Computed values

We ran r2SCAN-D4//ωB97X-D3(BJ) on the gas-phase electron-impact dissociative ionization InCl$_{2}$(NC$_{4}$H$_{8}$) + e⁻ → Cl⁺ + InCl(NC$_{4}$H$_{8}$) + 2e⁻ (ligand: pyrrolidino) (remark: not checked against measurements) and found that its thermochemical threshold E$_{th}$(0 K) is 16.52 eV.
When dissociative electron attachment to gas-phase HfCl(OH) yielding Cl⁻ and Hf(OH) is calculated with B2GP-PLYP-D3(BJ)//ωB97X-D3(BJ) (remark: not checked against measurements; the spin-orbit correction may lower a closed shell slightly too much), the thermochemical threshold E$_{th}$(0 K) is 1.73 eV.
We ran B2GP-PLYP-D3(BJ)//ωB97X-D3(BJ) on the gas-phase dissociative electron attachment e⁻ + 4-CF3C6H4NH2 → C7H5F3N⁻ (SMILES [NH]c1ccc(C(F)(F)F)cc1) + H (parent molecule: 4-(trifluoromethyl)aniline) (remark: not checked against measurements) and found that its thermochemical threshold E$_{th}$(0 K) is 1.70 eV.
When the reaction CF$_{3}$OCF=CF$_{2}$(g) + e⁻ → CF$_{3}$OCFCF⁺(g) + F(g) + 2e⁻ (parent molecule: perfluoro(methyl vinyl ether)) is calculated with ωB97M-V//ωB97X-D3(BJ) (remark: a ground state's spin is unsure), the thermochemical threshold E$_{th}$(0 K) is 14.95 eV.
We ran ωB97M-V//ωB97X-D3(BJ) on the gas-phase dissociative ionization e⁻ + BCl2(OSiMe3) → BCl(OSiMe3) + Cl⁺ + 2 e⁻ (remark: not checked against measurements) and found that its thermochemical threshold E$_{th}$(0 K) is 18.23 eV.
When Ba⁺ production in the gas phase through e⁻ + BaI → Ba⁺ + I + 2e⁻ is calculated with B2GP-PLYP-D3(BJ)//ωB97X-D3(BJ) (remark: not checked against measurements; the neutral has a lower form), the thermochemical threshold E$_{th}$(0 K) is 8.63 eV.
When the gas-phase dissociative electron attachment e⁻ + TaO(OMe) → TaO⁻ + OCH3 is calculated with B2GP-PLYP-D3(BJ)//ωB97X-D3(BJ) (remark: not checked against measurements; spin-contaminated), the thermochemical threshold E$_{th}$(0 K) is 3.96 eV.
When the gas-phase ion-pair formation e⁻ + AlMe(hfac) → AlMe⁺ + hfac⁻ + e⁻ (hfac: hexafluoroacetylacetonato) is calculated with PBE0-D3(BJ)//ωB97X-D3(BJ) (remark: not checked against measurements), the thermochemical threshold E$_{th}$(0 K) is 8.96 eV.
When the gas-phase electron-impact dissociative ionization Mn(OH)(CO)3 + e⁻ → OH⁺ + Mn(CO)3 + 2e⁻ is calculated with r2SCAN-D4//ωB97X-D3(BJ) (remark: not checked against measurements; the double hybrid and the other functionals disagree), the thermochemical threshold E$_{th}$(0 K) is 17.40 eV.
When dissociative electron attachment to gas-phase SiFI$_{2}$ yielding I⁻ and SiFI is calculated with PBE0-D3(BJ)//ωB97X-D3(BJ) (remark: not checked against measurements), the thermochemical threshold E$_{th}$(0 K) is -1.34 eV.
When the gas-phase dissociative electron attachment e⁻ + SiH(NMe2) → Si(NMe2)⁻ + H is calculated with ωB97M-V//ωB97X-D3(BJ) (remark: not checked against measurements; a ground state's spin is unsure), the thermochemical threshold E$_{th}$(0 K) is 3.21 eV.
When the gas-phase dissociative ionization e⁻ + Ta(NtBu)F3 → Ta(NtBu)F2 + F⁺ + 2 e⁻ is calculated with B2GP-PLYP-D3(BJ)//ωB97X-D3(BJ) (remark: not checked against measurements), the thermochemical threshold E$_{th}$(0 K) is 23.87 eV.
We ran r2SCAN-D4//ωB97X-D3(BJ) on the gas-phase dissociative ionization e⁻ + PH2Br → PHBr⁺ + H + 2 e⁻ (remark: not checked against measurements) and found that its thermochemical threshold E$_{th}$(0 K) is 12.20 eV.
When O⁻ formation from gaseous IrOBr$_{4}$ by electron-induced ion-pair dissociation, leaving IrBr$_{4}$⁺ is calculated with B2GP-PLYP-D3(BJ)//ωB97X-D3(BJ) (remark: not checked against measurements), the thermochemical threshold E$_{th}$(0 K) is 10.35 eV.
We ran PBE0-D3(BJ)//ωB97X-D3(BJ) on the gas-phase dissociative ionization e⁻ + InMe(NMe2)2 → In(NMe2)2⁺ + CH3 + 2 e⁻ (remark: not checked against measurements; a ground state's spin is unsure) and found that its thermochemical threshold E$_{th}$(0 K) is 8.94 eV.
When the O⁺ + Co + 2e⁻ channel in the electron ionization of gas-phase CoO is calculated with CCSD(T)//ωB97X-D3(BJ) (remark: not checked against measurements; some of this molecule's thresholds have a large triples correction), the thermochemical threshold E$_{th}$(0 K) is 17.99 eV.